First-principles data

Compound & System & Functional & Remark & Shortest bond length Hf-O [Å] & Longest bond length Hf-O [Å] \\
\hline
clean (001) face of HfO$_{2}$ in the monoclinic phase & surface Hf atom (bonded to 6 O; 0.8 Å below the adsorbate-free surface's top heavy atom) beside intact adsorbed CHF3, coverage = 0.95/nm2 & r²SCAN+rVV10 & the surface is metastable, as it has a lower form; a bond of the surface opens & 2.04 & 2.27 \\